With r2SCAN+D3(BJ)-ATM, we obtain for RbHgF₂Br in P2₁/m (remark: doubtful) a directional harmonic mean hole mass ⟨1/m_h*⟩⁻¹ of 4.560 m0.